Computed values

Task: estimate the r²SCAN ΔSCF result for a Zn atom (neighbours O at 1.88, 1.91 and 2.00 Å; nearest metal Zn at 3.10 Å; 2.26 Å from the defect) at an O vacancy (charge +2; the missing O was bonded to 1 Ga and 2 Zn; nearest metals Zn at 2.3 Å, Ga at 2.3 Å, Ga at 3.0 Å, Zn at 3.2 Å and Ga at 3.8 Å) in amorphous InGaZnO4 of low density (5.53 g/cm³) (remark: not checked against measurements; a learned potential made the glass; includes a lasting rearrangement of the glass; without the cell's charged background, about 0.2 eV higher per unit of positive charge).
Answer: core-level Zn 2p binding-energy shift (relative to its element's mean in the defect-free film) 1.04 eV